DFT results

* Ti2TcAu (Fm-3m): r²SCAN theoretical density 10.30 g/cm³, E_compound − E_competing phases 78 meV atom⁻¹, atomisation energy per atom 5.19 eV atom⁻¹, total density of states (TDOS) at E_F 0.98 per eV per atom
* RbTaAs2 (R-3m): r²SCAN net magnetization 0.00 Bohr magnetons per atom
* chromium(II,III) oxide (Cr3O4) (I4_1/amd): r2SCAN+U theoretical density 5.02 g/cm³, E_compound − E_competing phases 81 meV atom⁻¹
* sanbornite (barium disilicate), start: r²SCAN: GW (G0W0 from r2SCAN) computed band gap 7.99 eV
* Na3MgNbO5 (P-1): a learned potential, on a structure that the potential relaxed and DFT didn't volume after relaxation with a machine-learning interatomic potential instead of DFT 11.20 Å3/atom
* monoclinic samaria: HSE06 (remark: 4f moments left out) net magnetization 0.00 Bohr magnetons per atom
* tricobalt tetrasulfide (Co3S4) (C2/m): r²SCAN net magnetization 0.00 Bohr magnetons per atom
* Mg2AlCr3O8 (R-3m): r2SCAN+U net magnetization 0.00 Bohr magnetons per atom
* CsHfF5 (Pnma): r²SCAN volume per atom 19.4 Å3/atom
* CoCO2Br2 (I-42d), transition: Néel: r2SCAN+rVV10 fit to orders, Monte Carlo T_N from exchange constants fitted to spin-configuration energies 134 K
* Sr2ZnSi3 (Fmmm): r²SCAN E_form -0.51 eV atom⁻¹
* CsNaH2 (P4/nmm): an optimally tuned hybrid (PBE-based) tuned short-range exact-exchange admixture 42.9 %, Wannier function spread (tuning orbital) 2.38 Å²
* CsSb(PO4)2 (P-3): HSE06 E_form -2.09 eV atom⁻¹
* LiLuW2O8 (C2/c): HSE06 net magnetization 0.00 Bohr magnetons per atom
* Li4NiRh3O8 (R-3m), double counting: following, kelvin: 600: PBEsol+DMFT at 600 K, paramagnetic band gap of the paramagnetic state from DMFT 0.0 eV, DMFT mass enhancement 1/Z 1.3, linear specific-heat coefficient γ (DMFT, per f.u.) 63.9 mJ/(mol K²), max. long-lived local moment m_z (DMFT, PM phase) 1.8 Bohr magnetons, largest equal-time local moment along one axis in DMFT 1.89 Bohr magnetons
* Ca9Al (Cmcm): PBE E_form -0.03 eV atom⁻¹
* YRuO3 (Pnma): r²SCAN max. AM spin splitting 0.12 eV, average AM spin splitting 0.016 eV, energy gain of the most stable altermagnetic configuration over the lowest non-altermagnetic one 6.6 meV per magnetic atom
* defect spinel Zn2Ti3O8: r2SCANh computed band gap 4.11 eV
* scheelite-type potassium pertechnetate: r2SCAN+rVV10 theoretical density 3.43 g/cm³, E_compound − E_competing phases -154 meV atom⁻¹, atomisation energy per atom 5.03 eV atom⁻¹
* LaSbN2 (P2_12_12_1): diffusion Monte Carlo on cohesion (with LDA's fixed nodes, against r2SCAN+rVV10) ΔE_coh (DMC − DFT) -0.01 eV atom⁻¹
* BaAl2Se2S2 (Fddd): HSE06 computed minimum direct energy gap 4.18 eV, theoretical density 3.61 g/cm³, E_compound − E_competing phases 11 meV atom⁻¹
* monoclinic cerium niobate: r²SCAN shear modulus μ 48 GPa, Young modulus 126 GPa
* Na2LiSb (P4/nmm): r2SCAN+rVV10 E_form -0.61 eV atom⁻¹
* RbSiI3 (R3m): r2SCAN+rVV10 net magnetization 0.00 Bohr magnetons per atom